First-principles data

formula & symmetry & method & result \\
\hline
(011)-oriented C$_{2}$Ga$_{5}$GeTa$_{10}$ surface & Amm2, No. 38 & r²SCAN & surface energy σ 2.34 J m-2 \\
Ga$_{2}$InSe$_{4}$ & Imm2, No. 44 & r2SCAN+rVV10 & ρ 5.08 g/cm^3; energy above the convex hull of competing phases 45 meV/atom; energy of cohesion 3.42 eV per atom \\